Computed values

the gas-phase ligand exchange TaH3I2 + AlH3 → TaH4I + AlH2I by ωB97X-D3(BJ) → internuclear separation of the reacting Ta–I bond in the first reactant 2.59 Å, Ta-I Mayer BO (reacting bond, reactant 1) 1.25, q_Hirshfeld(Ta) in the first reactant 0.38 e, d(Al–H) of the reacting bond in the second reactant 1.59 Å, BO_Mayer(Al–H) of the reacting bond in reactant 2 0.95, Hirshfeld atomic charge q(Al) in the second reactant 0.49 e